Computed values

DFT (PBEsol) predicts that CdAg2SiS4 in No. 31 (+2.4% (010) biaxial strain) (remark: doubtful) has a mean electronic relative permittivity of 6.891 and a long-wavelength refractive index (mean over directions) of 2.625.

DFT (PBEsol) gives ScInO3 in Pnma a mean electronic relative permittivity of 4.958 and a long-wavelength refractive index (mean over directions) of 2.227.

r2SCAN+D3(BJ)-ATM predicts that ZnSiPSb in No. 9 (-1.5% (001) biaxial strain) (remark: doubtful) has a mean electronic relative permittivity of 12.25 and a long-wavelength refractive index (mean over directions) of 3.500.

DFT (PBEsol) predicts that InIrS in No. 31 (remark: doubtful) has a mean electronic relative permittivity of 24.01, a mean lattice thermal conductivity at 300 K of 13.28 W/(m K), a mean lattice thermal conductivity at 300 K with a single isotope of each element of 13.59 W/(m K) and a long-wavelength refractive index (mean over directions) of 4.900.

DFT (PBEsol) predicts that MgHgS2 in P-4m2 (remark: doubtful) has a mean electronic relative permittivity of 6.443, a mean lattice thermal conductivity at 300 K of 3.066 W/(m K), a lattice thermal conductivity across the c axis at 300 K of 3.625 W/(m K), a lattice thermal conductivity along the c axis at 300 K of 1.947 W/(m K), a mean lattice thermal conductivity at 300 K with a single isotope of each element of 3.104 W/(m K) and a long-wavelength refractive index (mean over directions) of 2.538.

DFT (PBEsol) gives Ga2AlInSe6 in No. 8 (remark: doubtful) a mean electronic relative permittivity of 10.29 and a long-wavelength refractive index (mean over directions) of 3.208.

r2SCAN meta-GGA predicts that SnK2Cl2I4 in No. 12 (remark: doubtful) has a mean electronic relative permittivity of 3.614 and a long-wavelength refractive index (mean over directions) of 1.901.

DFT (PBEsol) gives ordered In0.6Al0.4P in No. 119 (remark: doubtful) a mean electronic relative permittivity of 9.959 and a long-wavelength refractive index (mean over directions) of 3.156.